We ran r2SCAN meta-GGA on V5Ni6Sn6 in Cm, no. 8 and found that its shear modulus is 57 GPa and its Young's modulus is 146 GPa.
When Sc2Tc3Ge in P6_3/mmc, no. 194 is calculated with r2SCAN meta-GGA, the shear modulus is 59 GPa and the Young's modulus is 158 GPa.